DFT results

We ran LDA on Sc2AlInN4 (P2/m) and found that its conduction-band effective mass is 0.40 m0.